Simulation summary

glassy InGaZnO₄, O atom (bonded to 2 In, 1 Ga and 1 Zn; 2.95 Å from the defect) at an O vacancy (charge +2; the missing O was bonded to 2 In and 2 Ga; nearest metals Ga at 2.2 Å, In at 2.3 Å, Ga at 2.3 Å, In at 2.7 Å and Zn at 3.0 Å); r2SCAN (remark: such values missed their lab check; a learned potential made the glass; includes a lasting rearrangement of the glass); oxygen-17 quadrupolar coupling C_Q 1.39 MHz; electric field gradient asymmetry parameter 0.71
amorphous In-Zn-O with In:Zn = 2:1, O atom (bonded to 1 In and 2 Zn; 3.52 Å from the defect) at an O vacancy holding one H (charge +1; as H on metal; the missing O was bonded to 2 In and 2 Zn; nearest metals In at 2.1 Å, Zn at 2.2 Å, Zn at 2.6 Å, In at 2.6 Å and Zn at 3.3 Å); LAK on r2SCAN geometries (remark: such values missed their lab check; a learned potential made the glass); oxygen-17 quadrupolar coupling C_Q 4.49 MHz
amorphous In-Ga-Zn oxide (In:Ga:Zn = 1:1:4), O atom (bonded to 1 In and 3 Zn; 3.63 Å from the defect) at interstitial H (charge -1; as H on metal; nearest metals Ga at 1.5 Å, In at 2.3 Å, Zn at 2.5 Å, Zn at 2.5 Å and Zn at 3.1 Å); r2SCAN (remark: such values missed their lab check; a learned potential made the glass; usually not the lowest form at this charge; includes a lasting rearrangement of the glass); oxygen-17 quadrupolar coupling C_Q -1.17 MHz; electric field gradient asymmetry parameter 0.89
amorphous In-Ga-Zn-O (In:Ga:Zn = 5:1:6), O atom (of a hydroxyl; neighbours In at 2.14 Å (which has 5 O), In at 2.20 Å (6 O), Zn at 2.47 Å (5 O); H at 0.994 Å; 0.99 Å from the defect) at interstitial H (charge +1; as a hydroxyl; nearest metals In at 2.5 Å, In at 2.7 Å, In at 2.7 Å, Zn at 2.8 Å and Zn at 3.0 Å); r2SCAN (remark: such values missed their lab check; a learned potential made the glass); oxygen-17 quadrupolar coupling C_Q -4.45 MHz; electric field gradient asymmetry parameter 0.76
amorphous Ga-Zn oxide (Ga:Zn = 1:2), O atom (bonded to 1 Ga and 2 Zn; to 2 Ga and 2 Zn without the defect; 2.99 Å from the defect) at interstitial H (charge -1; as H on metal; nearest metals Zn at 1.6 Å, Zn at 1.6 Å, Zn at 2.6 Å, Zn at 2.8 Å and Zn at 3.5 Å); r2SCAN (remark: such values missed their lab check; a learned potential made the glass; usually not the lowest form at this charge; includes a lasting rearrangement of the glass; the sign means little, as η is near 1); oxygen-17 quadrupolar coupling C_Q 1.93 MHz; electric field gradient asymmetry parameter 0.96
amorphous In-Ga-O with In:Ga = 1:2, O atom (bonded to 1 In and 2 Ga at 1.84 to 2.15 Å), quenched structure 1, no defects; HSE06 on r2SCAN geometries (remark: such values missed their lab check; a learned potential made the glass); oxygen-17 quadrupolar coupling C_Q 5.16 MHz
amorphous In-Ga-Zn-O (In:Ga:Zn = 3:1:2), O atom (bonded to 2 In, 1 Ga and 1 Zn; to 1 In, 1 Ga and 2 Zn without the defect; 3.08 Å from the defect) at an O vacancy (charge +2; the missing O was bonded to 2 In and 1 Ga; nearest metals In at 2.2 Å, In at 2.5 Å, Ga at 3.0 Å, Ga at 3.1 Å and In at 3.3 Å); LAK on r2SCAN geometries (remark: such values missed their lab check; a learned potential made the glass; includes a lasting rearrangement of the glass); oxygen-17 quadrupolar coupling C_Q -1.66 MHz
amorphous In-Ga-Zn oxide (In:Ga:Zn = 10:1:1), O atom (bonded to 4 In at 2.17 to 2.30 Å), defect-free, quenched sample 2; r2SCAN (remark: such values missed their lab check; a learned potential made the glass); oxygen-17 quadrupolar coupling C_Q 3.23 MHz; electric field gradient asymmetry parameter 0.21